Task: estimate the r²SCAN result for an In atom (neighbours O at 2.14, 2.19, 2.19, 2.23, 2.32 and 2.33 Å; nearest metal Zn at 3.04 Å; 4.88 Å from the defect) at an O vacancy (charge +1; the missing O was bonded to 3 In; nearest metals In at 1.9 Å, In at 2.0 Å, In at 2.6 Å, Ga at 2.9 Å and In at 3.1 Å) in amorphous InGaZnO4 of low density (5.53 g/cm³) (remark: not checked against measurements; a learned potential made the glass; this method's Ga and In couplings were 30 to 70% too small in two measured radicals; the isotropic part lacks core polarization; this form is never the stable one in HSE06).
Answer: A_iso(¹¹⁵In) 85.1 MHz, principal ¹¹⁵In hyperfine coupling constant of least magnitude 83.5 MHz, principal hyperfine parameter Aii of ¹¹⁵In (second largest in magnitude) 83.7 MHz and strongest principal hyperfine coupling to the indium-115 nucleus 88.1 MHz